Compound, Symmetry, System, Functional, Mean isomer shift against CaSnO3 or SnO2 [mm/s]
AuSn2Bi, "R3m, no. 160", 119Sn Mössbauer spectrum, r2SCAN+rVV10, 2.50
Mg8InSn4, "Pm-3m, no. 221", 119Sn Mössbauer spectrum, DFT (r2SCAN), 1.90
YRh2Sn4, "Pnma, no. 62", 119Sn Mössbauer spectrum, DFT (r2SCAN), 1.81
Y2Ti3Sn4, "Pnma, no. 62", 119Sn Mössbauer spectrum, DFT (r2SCAN), 1.78
Sn3Te2Se, "Immm, no. 71", 119Sn Mössbauer spectrum, r2SCAN+rVV10, 3.53
AuZnSn2, "R3m, no. 160", 119Sn Mössbauer spectrum, DFT (r2SCAN), 2.68
ScZn2Sn2, "Cmcm, no. 63", 119Sn Mössbauer spectrum, DFT (r2SCAN), 2.15
Sn4PTe2Se, "P2/m, no. 10", 119Sn Mössbauer spectrum, r2SCAN+rVV10, 3.23